Calculations on WO(PO4) (Pna21) with r²SCAN+U, with HSE06's ε∞ yield a static dielectric constant of 12. Calculations on KC2N3 (P21/c) with r²SCAN yield a formation energy of -0.3 eV/atom. With r²SCAN with the gap of HSE06, with independent particles, we obtain for ScInTe3 (R3m) a highest principal refractive index at 1310 nm of 3.22. Calculations on La2NiZn (P21/m) with linear response in r²SCAN yield an electron-phonon coupling λ of 0.63. With r²SCAN+rVV10, we obtain for BCTSe(100) (Ama2) a surface energy of 0.6 J/m2. With DD-r²SCANH with spin-orbit coupling, we obtain for La4O4Se2S (Amm2) an excess of the least direct gap over the band gap by DD-r2SCANH of 0.00 eV. Calculations on TlSeS(110) (C2) with r²SCAN+rVV10 yield a surface energy of 0.3 J/m2. Calculations on Zn2SnGeN4 (I-4) with r²SCAN yield a density of 6.35 g/cm³, an energy above competing phases of 15 meV/atom and a cohesive energy of 3.85 eV/atom. With r²SCAN+rVV10, we obtain for Cu2BeGeTe4 (I-4) a lattice thermal conductivity in its best direction at 300 K by the Boltzmann equation in r2SCAN of 12.97 W/(m K). Calculations on Mn3Au11(100) (C2/m) with r²SCAN yield a surface energy of 1.2 J/m2. With Boltzmann equation in r²SCAN, we obtain for titanium(IV) carbonate (P21/c) (remark: relaxed again to a c axis 7% shorter than its try's) a mean width of the phonons, as a share of their frequency, at 300 K by the Boltzmann equation in r2SCAN of 8.45 %. With r²SCAN, intrinsic part, bands filled at 300 K, we obtain for LiThHg2 (Fm-3m) a spin Hall conductivity in r2SCAN with the spin along its own flow of 0 ħ/e S/cm and a spin Hall conductivity in r2SCAN of 99 ħ/e S/cm. With r²SCAN+rVV10, we obtain for Nb3SeS3(11-20) (P63/m) a work function of 4.7 eV. With r²SCAN, we obtain for CrTiVTe4 (Cm) (remark: only rough, in a semimetal) a ratio of the second-greatest to the greatest of the three principal plasma energies of 0.94. Calculations on Sr2GaGeP(10-1) (P21/m) with r²SCAN yield a surface energy of 0.6 J/m2. With r²SCAN, we obtain for Sr2ScGaO5 (Ima2) a calculated Kane energy of the transition across the least direct gap of 0.28 eV. Calculations on Hg3P8 (P-3m1) with HSE yield a calculated least direct gap of 1.49 eV. Calculations on InAl2N3 (P63mc) (temperature: 300) with r²SCAN yield a lattice thermal conductivity along c at 300 K by the Boltzmann equation in r2SCAN of 50.05 W/(m K). With r²SCAN, we obtain for Cd2SiS4 (I-42m) a lattice thermal conductivity along c at 300 K by the Boltzmann equation in r2SCAN of 5.42 W/(m K). With r²SCAN+rVV10, we obtain for CsSn6Te8 (C2/m) a formation energy of -0.4 eV/atom. Calculations on the (0001) surface of Mg2ScSbO6 (R3) with r²SCAN (remark: may be polar) yield a surface energy of 1.6 J/m2. Calculations on the (103) surface of Ba10Bi4O3 (I4/mmm) with r²SCAN yield a surface energy of 0.4 J/m2. With r²SCAN with independent particles and HSE06's gap, where absorption reaches 1 per μm, we obtain for Y4Ti3SnO14 (R-3m) a photon energy at which absorption reaches 1 per μm of 4.79 eV. With r²SCAN+U, we obtain for TlCu5V3O13 (P-1) a formation energy of -1.6 eV/atom.